* gas-phase reaction MoCl5(PMe3) → MoCl5 + PMe3: a collision-limit estimate on CCSD(T)//PBE0-D3(BJ) (remark: not checked against measurements) log10 of the upper limit to the high-pressure-limit rate constant (s⁻¹) at 200 °C 2.6, log10 of the upper limit to the high-pressure-limit rate constant (s⁻¹) at 300 °C 5.3, log10 of the upper limit to the high-pressure-limit rate constant (s⁻¹) at 400 °C 7.2
* gas-phase reaction Zr(MeCp)Br3 → Zr(MeCp)Br2 + Br: a collision-limit estimate on CCSD(T)//PBE0-D3(BJ) (remark: not checked against measurements) log10 of the upper limit to the high-pressure-limit rate constant (s⁻¹) at 200 °C -26.0, log10 of the upper limit to the high-pressure-limit rate constant (s⁻¹) at 300 °C -18.5, log10 of the upper limit to the high-pressure-limit rate constant (s⁻¹) at 400 °C -13.2
* gas-phase reaction GaCl2(NEtMe) → GaCl(NEtMe) + Cl: a collision-limit estimate on ωB97M(2)//PBE0-D3(BJ) (remark: not checked against measurements) log10 of the upper limit to the high-pressure-limit rate constant (s⁻¹) at 200 °C -30.0, log10 of the upper limit to the high-pressure-limit rate constant (s⁻¹) at 300 °C -21.8, log10 of the upper limit to the high-pressure-limit rate constant (s⁻¹) at 400 °C -16.1
* gas-phase reaction InH3(CO) → InH3 + CO: a collision-limit estimate on ωB97M(2)//PBE0-D3(BJ) (remark: not checked against measurements) log10 of the upper limit to the high-pressure-limit rate constant (s⁻¹) at 200 °C 13.0
* the gas-phase reaction WCl3(NH2)3 → WCl3(NH2)2 + NH2: a collision-limit estimate on CCSD(T)//PBE0-D3(BJ) (remark: not checked against measurements) log10 of the upper limit to the high-pressure-limit rate constant (s⁻¹) at 200 °C -5.2, log10 of the upper limit to the high-pressure-limit rate constant (s⁻¹) at 300 °C -1.0, log10 of the upper limit to the high-pressure-limit rate constant (s⁻¹) at 400 °C 1.9
* gas-phase reaction AlF2 → AlF + F: a collision-limit estimate on r2SCAN-D4//PBE0-D3(BJ) (remark: not checked against measurements) log10 of the upper limit to the high-pressure-limit rate constant (s⁻¹) at 200 °C -35.8, log10 of the upper limit to the high-pressure-limit rate constant (s⁻¹) at 300 °C -26.8, log10 of the upper limit to the high-pressure-limit rate constant (s⁻¹) at 400 °C -20.5
* gas-phase reaction MgCpCl → MgCp + Cl: a collision-limit estimate on ωB97M(2)//PBE0-D3(BJ) (remark: not checked against measurements) log10 of the upper limit to the high-pressure-limit rate constant (s⁻¹) at 200 °C -34.3, log10 of the upper limit to the high-pressure-limit rate constant (s⁻¹) at 300 °C -25.4, log10 of the upper limit to the high-pressure-limit rate constant (s⁻¹) at 400 °C -19.2
* gas-phase reaction [LaF3]2 → 2 LaF3: a collision-limit estimate on CCSD(T)//PBE0-D3(BJ) (remark: not checked against measurements) log10 of the upper limit to the high-pressure-limit rate constant (s⁻¹) at 200 °C -6.6, log10 of the upper limit to the high-pressure-limit rate constant (s⁻¹) at 300 °C -2.2, log10 of the upper limit to the high-pressure-limit rate constant (s⁻¹) at 400 °C 0.9